1. polar orthorhombic (Pca21) Hf0.5Zr0.5O2, (001) film at -1% biaxial strain, one quasi-random Hf16Zr16O64 cell, uniform polarization reversal through the tetragonal structure: r²SCAN+rVV10 mean travel of the anions relative to the cations 0.591 Å, effective charge of an anion over its travel -2.00 e
2. Hf<sub>0.5</sub>Zr<sub>0.5</sub>O<sub>2</sub> (polar orthorhombic, No. 29) doped with Ga on 3.12% of cation sites and F on 1.56% of anion sites, fully relaxed, one Zr<sub>16</sub>Hf<sub>15</sub>GaO<sub>63</sub>F SQS, uniform switching through the tetragonal P4_2/nmc structure: r²SCAN+rVV10 mean travel of the anions relative to the cations 0.547 Å, effective charge of an anion over its travel -1.93 e
3. ZrO<sub>2</sub> (polar orthorhombic, No. 29) doped with Al on 3.12% of cation sites and F on 1.56% of anion sites, zero stress, single Zr<sub>31</sub>AlO<sub>63</sub>F SQS, homogeneous polarization switching via Pbcm, O ions crossing the cation planes: r²SCAN+rVV10 mean travel of the anions relative to the cations 0.731 Å, effective charge of an anion over its travel -1.99 e
4. wurtzite GaN with Mg on 12.5% of the cation sites and Ti on 12.5% of the cation sites, stress-free, one quasi-random Ga36Mg6Ti6N48 cell, uniform polarization reversal through the layered hexagonal structure: r²SCAN+rVV10 mean travel of the anions relative to the cations 1.240 Å, effective charge of an anion over its travel -3.01 e
5. Sr-substituted polar orthorhombic HfO<sub>2</sub> with Sr on 3.12% of cation sites and 1.56% of the O sites vacant to compensate it, zero stress, single Hf<sub>31</sub>SrO<sub>63</sub> SQS, homogeneous polarization switching via Pbcm, O ions crossing the cation planes: r²SCAN+rVV10 mean travel of the anions relative to the cations 0.683 Å, effective charge of an anion over its travel -2.04 e
6. Mg-substituted polar orthorhombic HfO<sub>2</sub> with Mg on 3.12% of cation sites and 1.56% of the O sites vacant to compensate it, ε = +3% (biaxial), (001) film, Hf<sub>31</sub>MgO<sub>63</sub> SQS supercell, uniform P reversal, spacer and polar layers trading places: r²SCAN+rVV10 mean travel of the anions relative to the cations 0.466 Å, effective charge of an anion over its travel -1.82 e
7. polar orthorhombic (Pca21) ZrO2 with Sc on 3.12% of the cation sites and Ta on 3.12% of the cation sites, stress-free, one quasi-random Zr30ScTaO64 cell, uniform polarization reversal through the tetragonal structure: r²SCAN+rVV10 mean travel of the anions relative to the cations 0.574 Å, effective charge of an anion over its travel -1.97 e
8. polar orthorhombic (Pca21) ZrO2 with Ce on 12.5% of the cation sites, stress-free, one quasi-random Zr28Ce4O64 cell, uniform polarization reversal with the polar and spacer layers swapping roles: r²SCAN+rVV10 mean travel of the anions relative to the cations 0.531 Å, effective charge of an anion over its travel -1.95 e
9. Ce-substituted Pca2₁ HfO<sub>2</sub>, 6.25% of cation sites, (001) thin film, in-plane biaxial strain -3%, one Hf<sub>30</sub>Ce<sub>2</sub>O<sub>64</sub> quasirandom supercell, homogeneous ferroelectric switching with the path passing through the tetragonal polymorph: r²SCAN+rVV10 mean travel of the anions relative to the cations 0.595 Å, effective charge of an anion over its travel -2.05 e
10. Pca21-phase HfO<sub>2</sub> with calcium on 3.12% of its cation sites, 1.56% of its O sites vacant to compensate and a further 1.56% vacant without compensation, zero stress, single Hf<sub>31</sub>CaO<sub>62</sub> SQS, homogeneous polarization switching via Pbcm, O ions crossing the cation planes: r²SCAN+rVV10 mean travel of the anions relative to the cations 0.702 Å, effective charge of an anion over its travel -2.02 e
11. polar orthorhombic (Pca21) ZrO2 with Be on 6.25% of the cation sites and compensating vacancies on 3.12% of the O sites, stress-free, one quasi-random Zr30Be2O62 cell, uniform polarization reversal with oxygen crossing the cation planes, through Pbcm: r²SCAN+rVV10 mean travel of the anions relative to the cations 0.777 Å, effective charge of an anion over its travel -1.92 e
12. Ce-substituted Pca2₁ Hf<sub>0.5</sub>Zr<sub>0.5</sub>O<sub>2</sub>, 18.8% of cation sites, unstressed, a single quasi-random Hf<sub>13</sub>Zr<sub>13</sub>Ce<sub>6</sub>O<sub>64</sub> supercell, uniform P reversal in which polar and spacer layers trade places: r²SCAN+rVV10 mean travel of the anions relative to the cations 0.507 Å, effective charge of an anion over its travel -1.94 e
13. polar orthorhombic (Pca21) ZrO2 with Si on 6.25% of the cation sites, with the dopants filling adjacent cation planes in turn, normal to the polar phase's c axis, stress-free, Zr30Si2O64 cell, uniform polarization reversal through the tetragonal structure: r²SCAN+rVV10 mean travel of the anions relative to the cations 0.478 Å, effective charge of an anion over its travel -1.97 e
14. polar orthorhombic (Pca21) Hf0.5Zr0.5O2 with Ge on 3.12% of the cation sites, stress-free, one quasi-random Zr16Hf15GeO64 cell, uniform polarization reversal with the polar and spacer layers swapping roles: r²SCAN+rVV10 mean travel of the anions relative to the cations 0.533 Å, effective charge of an anion over its travel -1.95 e
15. Y/Ta co-substituted Pca2₁ ZrO<sub>2</sub> (Y on 6.25% of cation sites, Ta on 6.25% of cation sites), unstressed, a single quasi-random Zr<sub>28</sub>Y<sub>2</sub>Ta<sub>2</sub>O<sub>64</sub> supercell, uniform P reversal in which polar and spacer layers trade places: r²SCAN+rVV10 mean travel of the anions relative to the cations 0.572 Å, effective charge of an anion over its travel -1.97 e
16. polar orthorhombic (Pca21) ZrO2 with Sr on 3.12% of the cation sites and compensating vacancies on 1.56% of the O sites, (001) film at +2% biaxial strain, one quasi-random Zr31SrO63 cell, uniform polarization reversal with the polar and spacer layers swapping roles: r²SCAN+rVV10 mean travel of the anions relative to the cations 0.486 Å, effective charge of an anion over its travel -1.89 e